compound & system & functional & remark & result \\
\hline
fluorinated anatase TiO$_2$(001) carrying 4.7 atop F per square nanometre & etch step *TiF + HCl(g) → *TiF-Cl + H (on 1 O) (HCl splitting its H-Cl bond), A = 1.28 nm² per surface cell & ωB97M-V//r²SCAN+rVV10 & not checked against measurements; a higher saddle may lie on the way; the saddle covers only a later part of the step & activation barrier (from the adsorbed state) 0.42 eV; transition-state energy (relative to the separated reactants) 0.06 eV; overall barrier (largest rise from any state to a later one) 0.42 eV \\
low-cristobalite SiO$_2$(101) carrying 4.9 single (Q³) SiOH groups per 100 Å² & reaction O-Ge(OMe)3* + H2O → O-Ge(OH)(OMe)2* + MeOH (co-reactant's ligand exchange; following O-H* + Ge(OMe)4 → O-Ge(OMe)3* + MeOH; the grafted Ge is bonded to one O of the surface), lateral cell size 1.63 nm² & HSE06-D3(BJ)//r²SCAN+rVV10 with a CCSD(T) cluster correction & r2SCAN+rVV10 missed its lab check on barriers; a higher saddle may lie on the way & activation barrier (largest rise from a minimum to a saddle) 1.08 eV; transition-state energy (relative to the separated reactants) 0.33 eV; reverse barrier (largest rise from a minimum to a saddle) 0.90 eV; overall barrier (largest rise from any state to a later one, desorption included) 1.08 eV \\
NH$_2$/NH-terminated a-Si$_3$N$_4$ (4.3 NH$_2$ nm⁻², 4.3 NH nm⁻²) & etch step (*N)3Si(NH2) + HF(g) + H2O(g) → (*N)2SiF(NH2) + *NH + H2O(g) (HF breaking the Si-N back bond, with H2O as the proton's relay), Si site, reactant r(Si-N) = 1.72, 1.75, 1.77, 1.77 Å, rupture of the 1.77 Å bond, A$_{cell}$ = 1.16 nm² & HSE06-D3(BJ)//r²SCAN+rVV10 & r2SCAN+rVV10 missed its lab check on barriers; a higher saddle may lie on the way; a lower path may exist; a proton is already shared or passed in the adsorbed state; its edge-sharing tetrahedra may be unusually reactive; one patch of a glass that a learned potential made; one site of one small amorphous model; the surface is metastable, as it has a lower form & activation barrier (from the adsorbed state) 2.03 eV \\
clean Ge(100)-p(2×2) with buckled dimers & reaction H2O → OH* + H* (dissociative adsorption), lateral cell area of 1.28 nm² & RPBE//r²SCAN+rVV10 & r2SCAN+rVV10 missed its lab check on barriers & activation barrier (from the adsorbed state) 0.84 eV; transition-state energy (relative to the separated reactants) 0.65 eV; reverse barrier 1.09 eV \\
H-covered 3C-SiC(001)-2×1 & reaction NH2(g) + H* → NH3(g) (abstraction by a radical) at a surface Si atom, 1.52 nm² cell & RPBE//r²SCAN+rVV10 & r2SCAN+rVV10 missed its lab check on barriers; a higher saddle may lie on the way; an electron probably moves on adsorption; other bonds change too; the surface has already gained unpaired spins & activation barrier (from the adsorbed state) 1.28 eV \\
clean rutile GeO$_2$(110) surface & etch step *OH + *OH → *O + H2O(g) (H2O forming from OH and a neighbouring OH; once the site has reacted with 2 HF), 1.07 nm² slab model & RPBE//r²SCAN+rVV10 & not checked against measurements; sensitive to the slab's thickness; the initial surface may have a lower form & activation barrier 1.91 eV; reverse barrier (from the adsorbed products) 0.78 eV \\
monoclinic HfO$_2$($\bar{1}$11) with hydroxyl coverages of 2.3 OH/nm² (terminal) and 2.3 OH/nm² (bridging) & reaction O-Zr(NMe2)3* + H2O → O-Zr(NMe2)2(OH)* + HNMe2 (co-reactant's ligand exchange; following O-H* + Zr(NMe2)4 → O-Zr(NMe2)3* + HNMe2; the grafted Zr is bonded to two O of the surface), lateral cell area of 1.31 nm² & HSE06-D3(BJ)//r²SCAN+rVV10 & r2SCAN+rVV10 missed its lab check on barriers; the barrier may be largely the molecule's release from another site & activation barrier (from the adsorbed state) 1.40 eV; transition-state energy (relative to the separated reactants) 0.15 eV; reverse barrier (from the adsorbed products) 1.23 eV \\
hydrogen-passivated Si(100)-2×1 surface with one H bonded to each dimer Si atom & reaction Si-H* + AlCl3 → Si-Cl* + AlHCl2 (ligand's swap with surface hydrogen), lateral cell size 1.18 nm² & HSE06-D3(BJ)//r²SCAN+rVV10 & not checked against measurements & activation barrier (from the adsorbed state) 0.83 eV; transition-state energy (relative to the separated reactants) -0.08 eV; reverse barrier (from the adsorbed products) 0.41 eV; overall barrier (largest rise from any state to a later one, desorption included) 1.43 eV \\
hydroxylated wz-ZnO(10$\bar{1}$0) surface bearing 3.0 terminal and 3.0 bridging OH plus 3.0 H$_2$O per nm² & reaction O-H* + SiCl4 → O-SiCl3* + HCl (first ligand exchange), lateral cell area of 1.34 nm² & r²SCAN+rVV10 & this method missed its lab check on barriers; a barrierless path may exist; a higher saddle may lie on the way; a lower path may exist; the saddle covers only part of the step & activation barrier (from an intermediate) 1.87 eV; transition-state energy (relative to the separated reactants) 0.29 eV; reverse barrier (from an intermediate) 1.45 eV \\
5-coordinated surface site of ScF$_3$ (100) & ligand transfer F* + AlCl(CH3)2 → CH3* + AlFCl(CH3), which hands CH3 to a top Sc atom (originally bonded to 5 F; already with 1 CH3 in place of as many F), A = 1.62 nm² per surface cell & ωB97M-V//r²SCAN+rVV10 & r2SCAN+rVV10 missed its lab check on barriers; a higher saddle may lie on the way; a lower path may exist; other bonds change too & activation barrier (from the adsorbed state) 2.16 eV; transition-state energy (relative to the separated reactants) -0.20 eV; reverse barrier (from the adsorbed products) 0.21 eV \\
amorphous ZnSnO3 & reaction Zn-O + NH3 → Zn-NH2 + H-O of one molecule with one Zn-O bond, at one 1.96 Å bond picked for a low product, with the attacked Zn bonded to 4 O, and the leaving O to 3 Zn and 1 Sn at angles of 98°, 109° and 148° to the bond & PBE0-D3(BJ) on r²SCAN+rVV10 geometries & barely checked against measurements; a learned potential made the glass; other bonds change too; probably about 0.2 eV too low, to judge by coupled cluster on molecules; the search is unsure in glasses with a metal; includes the molecule's move from another atom, where it may react more easily; the attacked bond doesn't fully break & activation barrier (from the molecule's lowest state beside the bond) 1.14 eV \\
amorphous Si2N2O with 1.7 NH2, 3.4 OH and 3.4 NH per nm² & etch step (*NH)2(*O)SiF + HCl(g) → (*NH)(*O)SiClF + *NH2 (HCl breaking the Si-N back bond), at the Si that starts bonded to F at 1.59, O at 1.64, N at 1.69 and N at 1.71 Å, whose 1.71 Å bond breaks, 1.18 nm² cell & HSE06-D3(BJ)//r²SCAN+rVV10 & r2SCAN+rVV10 missed its lab check on barriers; a higher saddle may lie on the way; a proton is already shared or passed in the adsorbed state; its edge-sharing tetrahedra may be unusually reactive; one patch of a glass that a learned potential made; one site of one small amorphous model; the saddle covers only a later part of the step; the surface is metastable, as it has a lower form & activation barrier (from the adsorbed state) 1.04 eV \\
GaAs(110), with one OH on each top Ga and one H on each top As & reaction O-H* + InMe3 → O-InMe2* + CH4 (first ligand exchange), 1.35 nm² cell & ωB97M-V//r²SCAN+rVV10 & r2SCAN+rVV10 missed its lab check on barriers & activation barrier (from the adsorbed state) 0.89 eV; transition-state energy (relative to the separated reactants) -0.21 eV; reverse barrier (from the adsorbed products) 1.63 eV \\
β-ZrF4(100) & ligand transfer F* + Al(CH3)3 → CH3* + AlF(CH3)2, which hands CH3 to a top Zr atom (originally bonded to 6 F; already with 1 CH3 in place of as many F), 1.54 nm² cell & ωB97M-V//r²SCAN+rVV10 & r2SCAN+rVV10 missed its lab check on barriers; a lower path may exist & activation barrier (from the adsorbed state) 0.51 eV; transition-state energy (relative to the separated reactants) -0.60 eV; reverse barrier (from the adsorbed products) 0.14 eV \\
Si0.5Ge0.5(100), with OH on each dimer's Si and H on its Ge, on alternate sides of the row & etch step (*Ge)2(*GeH)Si(OH) + HF(g) + H2O(g) → (*Ge)2SiF(OH) + *GeH2 + H2O(g) (HF breaking the Si-Ge dimer bond, with H2O as the proton's relay), at the Si that starts bonded to O at 1.66, Ge at 2.39, Ge at 2.39 and Ge at 2.46 Å, whose 2.46 Å bond breaks, 1.22 nm² cell & HSE06-D3(BJ)//r²SCAN+rVV10 & r2SCAN+rVV10 missed its lab check on barriers; one random arrangement of the alloy & activation barrier (from the adsorbed state) 0.98 eV; transition-state energy (relative to the separated reactants) -0.23 eV; reverse barrier (from an intermediate) 1.58 eV; overall barrier (largest rise from any state to a later one, desorption included) 0.98 eV \\
hydroxylated bixbyite In$_2$O$_3$(111) with 3.4 bridging OH/nm² & reaction O-SnCl3* + H2O → O-SnCl2(OH)* + HCl (co-reactant's ligand exchange; following O-H* + SnCl4 → O-SnCl3* + HCl; the grafted Sn is bonded to one O and one OH of the surface), lateral cell area of 1.78 nm² & RPBE//r²SCAN+rVV10 & r2SCAN+rVV10 missed its lab check on barriers; no saddle was found; the barrier may be largely the molecule's release from another site & activation barrier (from the adsorbed state) 0.99 eV \\
clean AlN(000-1)-2×2 with Al adatoms & reaction N2H4(g) → N2H3* + H* (dissociative adsorption; N2H3 goes to the Al adatom and H to the N rest atom) at an adatom and the nearest rest atom (bare Al and bare N), 1.00 nm² cell & RPBE//r²SCAN+rVV10 & r2SCAN+rVV10 missed its lab check on barriers & activation barrier (from the adsorbed state) 0.56 eV; transition-state energy (relative to the separated reactants) -0.98 eV; reverse barrier 1.62 eV \\
otherwise H-terminated C(110) diamond surface & reaction NH2* → NH* + H* (decomposition of an adsorbed fragment; the group's H moves to a surface C atom that is bonded to its site) at two bonded surface atoms (C-NH2 and bare C), lateral cell size 1.07 nm² & r²SCAN+rVV10 & this method missed its lab check on barriers & activation barrier 1.72 eV; reverse barrier 1.72 eV \\
CuCl(110) facet & ligand transfer Cl* + Si(CH3)3(NMe2) → NMe2* + SiCl(CH3)3, which hands NMe2 to a top Cu atom (originally bonded to 3 Cl), A = 1.60 nm² per surface cell & r²SCAN+rVV10 & this method missed its lab check on barriers; the whole slab distorted, so it may not be the real surface & activation barrier (from the adsorbed state) 2.10 eV; transition-state energy (relative to the separated reactants) 1.11 eV; reverse barrier (from the adsorbed products) 0.83 eV \\
H/InN(0001), with the reaction site excluded from the H coverage & reaction H2(g) + Cl* → H* + HCl(g) (exchange with a surface group; the molecule's H atom bonds to the surface group's Cl atom, and the rest of the molecule stays on the surface) at a surface In atom, H coverage of 3/4 monolayer, adjacent In-H group, surface supercell of 1.30 nm² & r²SCAN+rVV10 & not checked against measurements; no saddle was found & activation barrier (from the adsorbed state) 1.58 eV \\
amorphous Y2Si2O7 & reaction Si-O + HF → Si-F + H-O of one molecule with one Si-O bond, at one 1.57 Å bond picked for a low transition state, with the attacked Si bonded to 4 O, and the leaving O to 1 Si and 2 Y at angles of 125° and 140° to the bond & rev-vdW-DF2 on r²SCAN+rVV10 geometries & barely checked against measurements; a learned potential made the glass; other bonds change too; probably about 0.2 eV too low, to judge by coupled cluster on molecules; the search is unsure in glasses with a metal; the highest of 2 saddles; includes the molecule's move from another atom, where it may react more easily; the attacked bond doesn't fully break & activation barrier (from the molecule's lowest state beside the bond) 0.26 eV \\
Si-rich a-SiN:H with 13 at.% H (Si$_{52}$N$_{56}$H$_{16}$ model) & reaction Si-Si + NH3 → Si-NH2 + H-Si of one molecule with one Si-Si bond, for the bond with the lowest-energy transition state found & r²SCAN+rVV10 & barely checked against measurements; the glass is a bond-switching model; probably about 0.2 eV too low, to judge by coupled cluster on molecules; a higher saddle may lie on the way & activation barrier (from the molecule's lowest state beside the bond) 1.07 eV \\
otherwise clean GaP(110) surface & reaction H* + H* → H2(g) (recombinative desorption) at two bonded surface atoms (Ga-H and P-H), lateral cell size 1.25 nm² & HSE06-D3(BJ)//r²SCAN+rVV10 & r2SCAN+rVV10 missed its lab check on barriers; a higher saddle may lie on the way & activation barrier 1.76 eV \\
otherwise H-covered Ge(001)-2×1 & reaction Cl* + H* → HCl(g) (recombinative desorption) at facing atoms of two dimer rows (Ge-Cl and Sn-H), 2.56 nm² cell & HSE06-D3(BJ)//r²SCAN+rVV10 & r2SCAN+rVV10 missed its lab check on barriers & activation barrier 1.99 eV; reverse barrier (from the adsorbed products) 0.13 eV; overall barrier (largest rise from any state to a later one, desorption included) 2.11 eV \\